DFT results

Formula & Case & Method & Remark & Result \\
\hline
amorphous InGaZnO$_{4}$ with 6.9 OH/nm² & band of the O-H stretch of weakly hydrogen-bonded OH bonded to two Zn (one mode per cell) at the reacting site before the step O-SiH3* + H2O → O-SiH2(OH)* + H2 (earlier: SiH3(NiPr2) binds at O-H and loses NiPr2 as HNiPr2), slab model with a cell area of 1.2 nm² & rev-vdW-DF2 & such values missed their lab check in r2SCAN+rVV10; one small patch, and a learned potential made the glass & ν̃_harm 3495 cm^-1 \\
(101) surface of α-cristobalite SiO$_{2}$ with 4.9 Q³ silanols/nm² & band of the bend of CH bonded to two O (the lower in wavenumber of 2 such; one mode per cell) at the reacting site after the step O-HfCl3* + HCOOH → O-HfCl2(O2CH)* + HCl (earlier: HfCl4 binds at O-H and loses Cl as HCl), slab model with a cell area of 1.6 nm² & r2SCAN+rVV10 & such values missed their lab check in r2SCAN+rVV10; the product may have lower forms & ν̃_harm 1057 cm^-1; harmonic wavenumber ν̃ of the deuterated analogue (D instead of H) 899 cm^-1 \\
uncovered (0001) face of ruthenium & band of the symmetric Ru-C stretch of CH2 bonded to C and three Ru (mixed with the skeletal bend at Ru bonded to C and 9 Ru; one mode per cell) at the reacting site after the step ZnEt2 → ZnEt* + Et*, slab model with a cell area of 1.0 nm² & DFT-PBEsol & such values missed their lab check in r2SCAN+rVV10; the product may have lower forms & ν̃_harm 382 cm^-1 \\
pristine α-Al$_{2}$O$_{3}$(0001) & band of the antisymmetric Si-C stretch of CH3 bonded to Si (mixed with the rock of CH3 bonded to Si; the lower in wavenumber of 2 such; one mode per cell) at the reacting site after the step SiMe2(NMe2)2 → SiMe2(NMe2)* + NMe2*, slab model with a cell area of 1.4 nm² & r2SCAN+rVV10 & such values missed their lab check in r2SCAN+rVV10; other bonds also changed, which the equation doesn't show; the product may have lower forms & ν̃_harm 698 cm^-1 \\
(0001) face of beta-Si$_{3}$N$_{4}$ carrying 6.0 NH$_{2}$ sites and 6.0 NH sites per nm² & band of the antisymmetric N-H stretch of NH2 bonded to Si (one mode per cell) at the reacting site after the step N-H* + HfI4 → N-HfI3* + HI, slab model with a cell area of 1.5 nm² & r2SCAN+rVV10 & such values missed their lab check in r2SCAN+rVV10; the product may have lower forms & ν̃_harm 3587 cm^-1; anharmonic wavenumber estimated from a Morse potential 3429 cm^-1; harmonic wavenumber ν̃ of the deuterated analogue (D instead of H) 2643 cm^-1 \\
H-covered Si(110) surface & band of the bend of GeH bonded to three Si (4 modes per cell) at the reacting site before the step H* + H* → H2(g) (at two top atoms that face each other across a trough (Ge-H and Ge-H)), slab model with a cell area of 1.3 nm² & r2SCAN+rVV10 & - & harmonic band position averaged over modes with intensities as weights 578 cm^-1; harmonic wavenumber ν̃ of the deuterated analogue (D instead of H) 413 cm^-1 \\